Computed values

DFT (r2SCAN) gives Ta_Si at the (211) twin boundary in C11b MoSi2 (Si substitutional site, 2.5 Å off the boundary plane, 1 solute/0.85 nm²) (remark: not checked against measurements) an E_seg vs. substitutional solute in bulk MoSi2 (E_seg < 0: segregation favored) of -0.94 eV.